DFT results

Calculations on the gas-phase reaction Si(CH3)3(NHSi(CH3)3) + Si(OH)(OSiH3)3 → Si(OH)(CH3)3 + Si(CH3)3(NHSi(OSiH3)3) (second reactant: a molecular model of a lone silanol; surface modeled: silica) with transition-state theory with Eckart tunneling on PW6B95-D3(BJ)//ωB97X-D3(BJ) (remark: not checked against measurements) yield a log10 of the high-pressure-limit rate constant (cm³ molecule⁻¹ s⁻¹) at 100 °C of -31.9, a log10 of the high-pressure-limit rate constant (cm³ molecule⁻¹ s⁻¹) at 200 °C of -29.3, a log10 of the high-pressure-limit rate constant (cm³ molecule⁻¹ s⁻¹) at 300 °C of -27.5 and a log10 of the high-pressure-limit rate constant (cm³ molecule⁻¹ s⁻¹) at 400 °C of -26.3.
With transition-state theory with Eckart tunneling on PW6B95-D3(BJ)//ωB97X-D3(BJ), we obtain for the gas-phase reaction CoCp(CO) + SiH3OH → CoH(OSiH3)Cp(CO) (second reactant: a molecular model of a lone silanol, in its smallest model; surface modeled: silica) (remark: not checked against measurements; needs a change of spin, so may be far slower) a log10 of the high-pressure rate constant k∞ (cm³ molecule⁻¹ s⁻¹) on the singlet potential energy surface at T = 100 °C of -29.7, a log10 of the high-pressure rate constant k∞ (cm³ molecule⁻¹ s⁻¹) on the singlet potential energy surface at T = 200 °C of -26.8, a log10 of the high-pressure rate constant k∞ (cm³ molecule⁻¹ s⁻¹) on the singlet potential energy surface at T = 300 °C of -24.9 and a log10 of the high-pressure rate constant k∞ (cm³ molecule⁻¹ s⁻¹) on the singlet potential energy surface at T = 400 °C of -23.5.
Calculations on the gas-phase reaction MoO2Br2 + Si(OH)(NH2)3 → MoO2(OSi(NH2)3)Br + HBr (second reactant: a molecular model of a silanol on nitride; surface modeled: silicon nitride) with transition-state theory with Eckart tunneling on ωB97M-V//ωB97X-D3(BJ) (remark: not checked against measurements; another of the model's groups binds in the highest saddle, which may lie too low) yield a log10 of the high-pressure-limit rate constant (cm³ molecule⁻¹ s⁻¹) at 100 °C of -16.2, a log10 of the high-pressure-limit rate constant (cm³ molecule⁻¹ s⁻¹) at 200 °C of -16.4, a log10 of the high-pressure-limit rate constant (cm³ molecule⁻¹ s⁻¹) at 300 °C of -16.5 and a log10 of the high-pressure-limit rate constant (cm³ molecule⁻¹ s⁻¹) at 400 °C of -16.6.
Calculations on the exchange reaction NbBr5(g) + Al(C2H5)3(g) → Nb(C2H5)Br4(g) + Al(C2H5)2Br(g) with transition-state theory with Eckart tunneling on ωB97M-V//ωB97X-D3(BJ) (remark: not checked against measurements; overstated, as the saddle lies below the reactants) yield a log10 of the high-pressure-limit rate constant (cm³ molecule⁻¹ s⁻¹) at 100 °C of -9.6, a log10 of the high-pressure-limit rate constant (cm³ molecule⁻¹ s⁻¹) at 200 °C of -9.7, a log10 of the high-pressure-limit rate constant (cm³ molecule⁻¹ s⁻¹) at 300 °C of -10.3 and a log10 of the high-pressure-limit rate constant (cm³ molecule⁻¹ s⁻¹) at 400 °C of -11.1.
Calculations on the gas-phase reaction HfCpCl3 + cyclo[CH2SiH2CH2SiH2] → Hf(CH2SiH2CH2SiH2Cl)CpCl2 (second reactant: a molecular model of a carbosilane ring of two Si; surface modeled: a low-k organosilicate) with transition-state theory with Eckart tunneling on ωB97M-V//ωB97X-D3(BJ) (remark: not checked against measurements; another of the model's groups binds in the highest saddle, which may lie too low) yield a log10 of the high-pressure-limit rate constant (cm³ molecule⁻¹ s⁻¹) at 100 °C of -33.6, a log10 of the high-pressure-limit rate constant (cm³ molecule⁻¹ s⁻¹) at 200 °C of -30.0, a log10 of the high-pressure-limit rate constant (cm³ molecule⁻¹ s⁻¹) at 300 °C of -27.6 and a log10 of the high-pressure-limit rate constant (cm³ molecule⁻¹ s⁻¹) at 400 °C of -25.8.
Calculations on the gas-phase oxidative addition of SiH2Cl2 to PtCl2(CO)2 to form PtH(SiHCl2)Cl2(CO)2 with transition-state theory with Eckart tunneling on CCSD(T)//ωB97X-D3(BJ) (remark: the same calculation in ωB97M-V missed its lab check on rates; may be far slower at low pressure; its basis overbinds saddles with such heavy atoms, so the barrier is probably too low) yield a log10 of the high-pressure-limit rate constant (cm³ molecule⁻¹ s⁻¹) at 100 °C of -28.1, a log10 of the high-pressure-limit rate constant (cm³ molecule⁻¹ s⁻¹) at 200 °C of -25.3, a log10 of the high-pressure-limit rate constant (cm³ molecule⁻¹ s⁻¹) at 300 °C of -23.4 and a log10 of the high-pressure-limit rate constant (cm³ molecule⁻¹ s⁻¹) at 400 °C of -22.1.
Calculations on the gas-phase oxidative addition of HCl to PtCl2(CO)2 to form PtHCl3(CO)2 with transition-state theory with Eckart tunneling on r2SCAN-D4//ωB97X-D3(BJ) (remark: the same calculation in ωB97M-V missed its lab check on rates; may be far slower at low pressure) yield a log10 of the high-pressure-limit rate constant (cm³ molecule⁻¹ s⁻¹) at 100 °C of -39.9, a log10 of the high-pressure-limit rate constant (cm³ molecule⁻¹ s⁻¹) at 200 °C of -34.3, a log10 of the high-pressure-limit rate constant (cm³ molecule⁻¹ s⁻¹) at 300 °C of -30.6 and a log10 of the high-pressure-limit rate constant (cm³ molecule⁻¹ s⁻¹) at 400 °C of -27.9.
Calculations on the exchange reaction HfCl4(g) + SiH2Cl2(g) → HfHCl3(g) + SiHCl3(g) with transition-state theory with Eckart tunneling on PBE0-D3(BJ)//ωB97X-D3(BJ) (remark: not checked against measurements; a lower saddle may exist) yield a log10 of the high-pressure-limit rate constant (cm³ molecule⁻¹ s⁻¹) at 100 °C of -31.0, a log10 of the high-pressure-limit rate constant (cm³ molecule⁻¹ s⁻¹) at 200 °C of -27.6, a log10 of the high-pressure-limit rate constant (cm³ molecule⁻¹ s⁻¹) at 300 °C of -25.4 and a log10 of the high-pressure-limit rate constant (cm³ molecule⁻¹ s⁻¹) at 400 °C of -23.8.
Calculations on the gas-phase oxidative addition Ir(acac)(cod) + H2O → IrH(acac)(cod)(OH) (acac: acetylacetonate, cod: 1,5-cyclooctadiene) with transition-state theory with Eckart tunneling on r2SCAN-D4//ωB97X-D3(BJ) (remark: the same calculation in ωB97M-V missed its lab check on rates; may be far slower at low pressure) yield a log10 of the high-pressure-limit rate constant (cm³ molecule⁻¹ s⁻¹) at 100 °C of -29.4, a log10 of the high-pressure-limit rate constant (cm³ molecule⁻¹ s⁻¹) at 200 °C of -26.1, a log10 of the high-pressure-limit rate constant (cm³ molecule⁻¹ s⁻¹) at 300 °C of -23.9 and a log10 of the high-pressure-limit rate constant (cm³ molecule⁻¹ s⁻¹) at 400 °C of -22.3.
With transition-state theory with Eckart tunneling on PW6B95-D3(BJ)//ωB97X-D3(BJ), we obtain for the gas-phase reaction Ru(C2H5)Cp(CO)2 + cyclo[NHSiH2NHSiH2] → Ru(cyclo[NSiH2NHSiH2])Cp(CO)2 + C2H6 (second reactant: a molecular model of a silazane ring of two Si; surface modeled: silicon nitride) (remark: not checked against measurements; a structure keeps a stray imaginary mode) a log10 of the high-pressure-limit rate constant (cm³ molecule⁻¹ s⁻¹) at 100 °C of -45.2, a log10 of the high-pressure-limit rate constant (cm³ molecule⁻¹ s⁻¹) at 200 °C of -38.9, a log10 of the high-pressure-limit rate constant (cm³ molecule⁻¹ s⁻¹) at 300 °C of -34.8 and a log10 of the high-pressure-limit rate constant (cm³ molecule⁻¹ s⁻¹) at 400 °C of -31.8.
Calculations on the gas-phase protolysis Al(CH3)2Cl + HCOOH → Al(HCOO)(CH3)2 + HCl with transition-state theory with Eckart tunneling on PBE0-D3(BJ)//ωB97X-D3(BJ) (remark: the same calculation in ωB97M-V missed its lab check on rates; overstated, as the saddle lies below the reactants) yield a log10 of the high-pressure-limit rate constant (cm³ molecule⁻¹ s⁻¹) at 100 °C of -12.4, a log10 of the high-pressure-limit rate constant (cm³ molecule⁻¹ s⁻¹) at 200 °C of -12.7, a log10 of the high-pressure-limit rate constant (cm³ molecule⁻¹ s⁻¹) at 300 °C of -12.9 and a log10 of the high-pressure-limit rate constant (cm³ molecule⁻¹ s⁻¹) at 400 °C of -13.0.
With transition-state theory with Eckart tunneling on ωB97M-V//ωB97X-D3(BJ), we obtain for the gas-phase conversion of Al(CH3)3 to Al(CH3)2Cl via protonolysis by HCl with release of CH4 (remark: this method missed its lab check on rates; overstated, as the saddle lies below the reactants) a log10 of the high-pressure-limit rate constant (cm³ molecule⁻¹ s⁻¹) at 100 °C of -13.2, a log10 of the high-pressure-limit rate constant (cm³ molecule⁻¹ s⁻¹) at 200 °C of -13.1, a log10 of the high-pressure-limit rate constant (cm³ molecule⁻¹ s⁻¹) at 300 °C of -13.0 and a log10 of the high-pressure-limit rate constant (cm³ molecule⁻¹ s⁻¹) at 400 °C of -12.9.